Calculated properties

PBEsol+D3 run on monoclinic Lu2O3 (C2/m), P substituting for O (site 2 of 5), 1 in 18 (remark: doubtful: it includes the strain energy of another functional's geometry) finished: substitution energy = 7.74 eV
WC run on Fe₂Co₃, (0001) thin film, about 8 Å thick ({111} on the underlying cubic axes) finished: D(E) averaged from about 0.2 eV below to about 0.2 eV above EF = 0.873 states/eV per atom, spin polarisation in the vicinity of the Fermi level = -68.94 %, largest local magnetic moment (spin contribution) = 2.636 μB
HSE06 hybrid DFT run on Sc₄Pt₃Ga (R3̄m), neutral vacancy on the scandium sublattice (8-fold site), 32-atom cell finished: D(E) averaged from about 0.4 eV below to about 0.4 eV above EF = 0.452 states/eV per atom
optB88-vdW run on (101̄0)-oriented Sc₆PtSe₂ surface (P6̄2m), 19.4 Å film finished: calculated band-gap energy = 0.00 eV
r2SCAN+SOC run on Ti7WCu8 (Amm2), neutral Ti vacancy (site 2 of 5), 32-atom cell, from the pure elements (remark: doubtful: it includes the strain energy of another functional's geometry) finished: energy of formation = 3.26 eV
r2SCAN meta-GGA run on Pt3Cu4 (C2/m), (100) surface, 10.4 Å film finished: mean NN distance = 2.554 angstrom, z_max − z_min of the slab's atomic positions = 9.462 angstrom, minimum interatomic distance = 2.526 angstrom
r2SCAN meta-GGA run on Pb₈Se₃Te₅ (P4̄m2), neutral vacancy on the selenium sublattice (site 1 of 2), 32-atom cell, from the pure elements finished: energy of formation = 2.68 eV
DFT (PBEsol) run on MoMnFeGa (F-43m), (110) surface, 8.2 Å film finished: mean NN distance = 2.446 angstrom, z_max − z_min of the slab's atomic positions = 6.593 angstrom, minimum interatomic distance = 2.384 angstrom